First-principles data

bare Pd(111) substrate, ordered monolayer of the carboxylic acid C5H10O2 (R-COOH → RCOO* + ½ H2, R = butyl), areal density 4.36 nm⁻², 2-molecule supercell | r²SCAN+rVV10 on rev-vdW-DF2 geometries (remark: this kind of calculation missed its lab check; r2SCAN+rVV10's magnetism here may be an artefact; such changes were mostly too negative) | coating-induced work function change: -1.15 eV
clean GaN(10-10) surface, ordered monolayer of the amine C18H39N (R-NH2 → RNH2*, R = octadecyl), areal density 3.04 nm⁻², 1-molecule supercell | BEEF-vdW on rev-vdW-DF2 geometries (remark: this kind of calculation missed its lab check; such changes were mostly too negative; protons moved, so the layer isn't quite the equation's product) | work function shift ΔΦ on coating (vacuum-level step, excluding band bending): -0.68 eV
bare Cu(100), ordered monolayer of the alcohol C10H5F17O (R-OH → RO* + ½ H2, R = 1H,1H,2H,2H-perfluorodecyl), 2.63 molecules per nm², 1 per cell | r²SCAN+rVV10 on rev-vdW-DF2 geometries (remark: this kind of calculation missed its lab check; such changes were mostly too negative) | coating-induced work function change: -0.26 eV
clean TiN(100) surface, ordered monolayer of the carboxylic acid C12H25NO2 (R-COOH → RCOO* + ½ H2, R = 11-aminoundecyl), areal density 3.74 nm⁻², 1-molecule supercell | r²SCAN+rVV10 on rev-vdW-DF2 geometries (remark: this kind of calculation missed its lab check; such changes were mostly too negative) | coating-induced work function change: -0.22 eV
bare Al(111) substrate, ordered monolayer of the thiol C6HF5S (R-SH → RS* + ½ H2, R = pentafluorophenyl), areal density 3.63 nm⁻², 2-molecule supercell | BEEF-vdW on rev-vdW-DF2 geometries (remark: this kind of calculation missed its lab check; such changes were mostly too negative; a thicker slab binds a little more weakly) | coating-induced work function change: 0.99 eV
bare NiAl(110), ordered monolayer of the thiol C12H10S (R-SH → RS* + ½ H2, R = biphenyl-4-yl), 3.46 molecules per nm², 2 per cell | rev-vdW-DF2 (remark: this kind of calculation missed its lab check; such changes were mostly too negative) | coating-induced work function change: -1.20 eV
bare Re(0001), ordered monolayer of the carboxylic acid C5H10O2 (R-COOH → RCOO* + ½ H2, R = butyl), 3.81 molecules per nm², 1 per cell | rev-vdW-DF2 (remark: this kind of calculation missed its lab check; such changes were mostly too negative) | coating-induced work function change: -1.42 eV
clean (0001) facet of α-phase Al2O3, ordered monolayer of the thiol C12H23F3S (R-SH → RS* + H*, R = 12,12,12-trifluorododecyl, H* on a surface anion), areal density 3.83 nm⁻², 3-molecule supercell | BEEF-vdW on rev-vdW-DF2 geometries (remark: this kind of calculation missed its lab check; such changes were mostly too negative; protons moved, so the layer isn't quite the equation's product; includes a rearrangement of the surface; a surface atom has sunk, which raises the work function, and another form may be as low) | work function shift ΔΦ on coating (vacuum-level step, excluding band bending): 1.99 eV
bare Ir(111), ordered monolayer of the amine C8H19N (R-NH2 → RNH2*, R = octyl), 3.93 molecules per nm², 1 per cell | BEEF-vdW on rev-vdW-DF2 geometries (remark: this kind of calculation missed its lab check; such changes were mostly too negative) | coating-induced work function change: -3.05 eV
bare W2N(001) crystallizing in the tetragonal β-Mo2N type, ordered monolayer of the thiol C10H5F17S (R-SH → RS* + ½ H2, R = 1H,1H,2H,2H-perfluorodecyl), areal density 3.64 nm⁻², 2-molecule supercell | BEEF-vdW on rev-vdW-DF2 geometries (remark: this kind of calculation missed its lab check; such changes were mostly too negative) | coating-induced work function change: 0.30 eV
clean RuAl(110) surface, ordered monolayer of the alcohol C8H18O (R-OH → RO* + ½ H2, R = octyl), areal density 3.99 nm⁻², 1-molecule supercell | BEEF-vdW on rev-vdW-DF2 geometries (remark: this kind of calculation missed its lab check; r2SCAN+rVV10's magnetism here may be an artefact; such changes were mostly too negative) | coating-induced work function change: -1.86 eV
rutile GeO2, clean (110) surface, ordered monolayer of the thiol C6H6S (R-SH → RS* + H*, R = phenyl, H* on a surface anion), areal density 4.2 nm⁻², 3-molecule supercell | optB88-vdW on rev-vdW-DF2 geometries (remark: this kind of calculation missed its lab check; sensitive to the slab's thickness; such changes were mostly too negative; not every molecule is bonded to the surface; protons moved, so the layer isn't quite the equation's product) | work function shift ΔΦ on coating (vacuum-level step, excluding band bending): -1.50 eV
clean MgO(100) surface, ordered monolayer of the thiol C4H10S (R-SH → RS* + H*, R = butyl, H* on a surface anion), areal density 3.79 nm⁻², 1-molecule supercell | r²SCAN+rVV10 on rev-vdW-DF2 geometries (remark: this kind of calculation missed its lab check; such changes were mostly too negative; protons moved, so the layer isn't quite the equation's product) | work function shift ΔΦ on coating (vacuum-level step, excluding band bending): -1.09 eV
rutile SnO2, clean (110) surface, ordered monolayer of the carboxylic acid C12H22O2 (R-COOH → RCOO* + H*, R = undec-10-enyl, H* on a surface anion), areal density 4.66 nm⁻², 2-molecule supercell | r²SCAN+rVV10 on rev-vdW-DF2 geometries (remark: this kind of calculation missed its lab check; sensitive to the slab's thickness; such changes were mostly too negative; not every molecule is bonded to the surface; protons moved, so the layer isn't quite the equation's product) | work function shift ΔΦ on coating (vacuum-level step, excluding band bending): -1.84 eV
β-Si3N4(0001) with 6.0 OH and 6.0 NH per nm², ordered monolayer of the aminosilane C15H36N2Si (O-H* + R-SiMe2(NMe2) → O-SiMe2R* + HNMe2, R = 11-aminoundecyl), 2 molecules per nm², 1 per cell | BEEF-vdW on rev-vdW-DF2 geometries (remark: this kind of calculation missed its lab check; such changes were mostly too negative) | work function shift ΔΦ on coating (vacuum-level step, excluding band bending): -0.61 eV
rutile TiO2, clean (110) surface, ordered monolayer of the carboxylic acid C12H24O2 (R-COOH → RCOO* + H*, R = undecyl, H* on a surface anion), areal density 3.49 nm⁻², 2-molecule supercell | rev-vdW-DF2 (remark: this kind of calculation missed its lab check; sensitive to the slab's thickness; such changes were mostly too negative) | work function shift ΔΦ on coating (vacuum-level step, excluding band bending): -1.22 eV
bare Ag(111), ordered monolayer of the carboxylic acid C7H6O2 (R-COOH → RCOO* + ½ H2, R = phenyl), 4.63 molecules per nm², 2 per cell | BEEF-vdW on rev-vdW-DF2 geometries (remark: this kind of calculation missed its lab check; such changes were mostly too negative) | coating-induced work function change: -0.57 eV
bare Pt(111) substrate, ordered monolayer of the phosphonic acid C12H27O3P (R-PO(OH)2 → RPO3* + H2, R = dodecyl), areal density 4.28 nm⁻², 2-molecule supercell | r²SCAN+rVV10 on rev-vdW-DF2 geometries (remark: this kind of calculation missed its lab check; such changes were mostly too negative) | coating-induced work function change: -1.45 eV
diamond(111) with each outermost C atom bearing one H, ordered monolayer of the alkyne C10H18 (C-H* + R-C≡CH → C-CH=CHR*, R = octyl), areal density 5.21 nm⁻², 2-molecule supercell | rev-vdW-DF2 (remark: this kind of calculation missed its lab check; such changes were mostly too negative) | work function shift ΔΦ on coating (vacuum-level step, excluding band bending): -0.41 eV
bare Nb(110) substrate, ordered monolayer of the phosphonic acid C18H39O3P (R-PO(OH)2 → RPO3H* + ½ H2, R = octadecyl), areal density 5.21 nm⁻², 2-molecule supercell | BEEF-vdW on rev-vdW-DF2 geometries (remark: this kind of calculation missed its lab check; such changes were mostly too negative) | coating-induced work function change: -2.28 eV
(110) face of Si with one Si–H bond per top-layer atom, ordered monolayer of the alkene C10H20 (Si-H* + R-CH=CH2 → Si-CH2CH2R*, R = octyl), areal density 4.79 nm⁻², 2-molecule supercell | BEEF-vdW on rev-vdW-DF2 geometries (remark: this kind of calculation missed its lab check; such changes were mostly too negative) | work function shift ΔΦ on coating (vacuum-level step, excluding band bending): -0.73 eV
clean monoclinic ZrO2(001), ordered monolayer of the sulfonic acid C8H18O3S (R-SO3H → RSO3* + H*, R = octyl, H* on a surface anion), areal density 3.73 nm⁻², 1-molecule supercell | BEEF-vdW on rev-vdW-DF2 geometries (remark: this kind of calculation missed its lab check; such changes were mostly too negative; the surface may rebuild to a lower form) | work function shift ΔΦ on coating (vacuum-level step, excluding band bending): -0.88 eV
clean ZrN(100) surface, ordered monolayer of the phosphonic acid C12H27O3P (R-PO(OH)2 → RPO3H* + ½ H2, R = dodecyl), areal density 4.77 nm⁻², 1-molecule supercell | r²SCAN+rVV10 on rev-vdW-DF2 geometries (remark: this kind of calculation missed its lab check; such changes were mostly too negative) | coating-induced work function change: 0.31 eV
clean RuO2(110) surface, ordered monolayer of the alcohol C8H18O (R-OH → RO* + H*, R = octyl, H* on a surface anion), areal density 2.55 nm⁻², 1-molecule supercell | rev-vdW-DF2 (remark: this kind of calculation missed its lab check; r2SCAN+rVV10's magnetism here may be an artefact; such changes were mostly too negative; without spin, though the layer may be magnetic) | coating-induced work function change: -0.93 eV
hexagonal 4H-SiC(0001) with one OH per top-layer Si, ordered monolayer of the aminosilane C16H34F3NSi (O-H* + R-SiMe2(NMe2) → O-SiMe2R* + HNMe2, R = 12,12,12-trifluorododecyl), areal density 2.04 nm⁻², 1-molecule supercell | r²SCAN+rVV10 on rev-vdW-DF2 geometries (remark: this kind of calculation missed its lab check; on the hexagonally stacked one of this polytype's two terraces; such changes were mostly too negative; the uncoated slab has two close forms, which differ in work function; the reference surface relaxed to a lower form) | work function shift ΔΦ on coating (vacuum-level step, excluding band bending): 0.68 eV
clean monoclinic WO3(001), ordered monolayer of the phosphonic acid C11H26NO3P (R-PO(OH)2 → RPO3H* + H*, R = 11-aminoundecyl, H* on a surface anion), areal density 3.69 nm⁻², 2-molecule supercell | rev-vdW-DF2 (remark: this kind of calculation missed its lab check; such changes were mostly too negative; protons moved, so the layer isn't quite the equation's product) | work function shift ΔΦ on coating (vacuum-level step, excluding band bending): -1.72 eV
bare Ru(0001) substrate, ordered monolayer of the carboxylic acid C12H22O2 (R-COOH → RCOO* + ½ H2, R = undec-10-enyl), areal density 3.97 nm⁻², 1-molecule supercell | optB88-vdW on rev-vdW-DF2 geometries (remark: this kind of calculation missed its lab check; such changes were mostly too negative; noisy by about 0.05 eV) | coating-induced work function change: -1.35 eV
bare wurtzite ZnO(10-10), ordered monolayer of the alcohol C4H10O (R-OH → RO* + H*, R = butyl, H* on a surface anion), 3.98 molecules per nm², 2 per cell | r²SCAN+rVV10 on rev-vdW-DF2 geometries (remark: this kind of calculation missed its lab check; such changes were mostly too negative; protons moved, so the layer isn't quite the equation's product) | work function shift ΔΦ on coating (vacuum-level step, excluding band bending): -0.94 eV
bare Rh(111), ordered monolayer of the carboxylic acid C8H8O2 (R-COOH → RCOO* + ½ H2, R = benzyl), 4.6 molecules per nm², 2 per cell | optB88-vdW on rev-vdW-DF2 geometries (remark: this kind of calculation missed its lab check; such changes were mostly too negative; noisy by about 0.05 eV) | coating-induced work function change: -1.44 eV
bare Co(0001) substrate, ordered monolayer of the thiol C11H25NS (R-SH → RS* + ½ H2, R = 11-aminoundecyl), areal density 5.44 nm⁻², 2-molecule supercell | r²SCAN+rVV10 on rev-vdW-DF2 geometries (remark: this kind of calculation missed its lab check; such changes were mostly too negative) | coating-induced work function change: -1.65 eV
uncoated hexagonal La2O3 (0001), ordered monolayer of the amine C10H6F17N (R-NH2 → RNH2*, R = 1H,1H,2H,2H-perfluorodecyl), areal density 2.49 nm⁻², 1-molecule supercell | optB88-vdW on rev-vdW-DF2 geometries (remark: this kind of calculation missed its lab check; such changes were mostly too negative) | work function shift ΔΦ on coating (vacuum-level step, excluding band bending): -0.59 eV
bare Ni(111) substrate, ordered monolayer of the thiol C11H25NS (R-SH → RS* + ½ H2, R = 11-aminoundecyl), areal density 5.5 nm⁻², 2-molecule supercell | r²SCAN+rVV10 on rev-vdW-DF2 geometries (remark: this kind of calculation missed its lab check; such changes were mostly too negative) | coating-induced work function change: -1.51 eV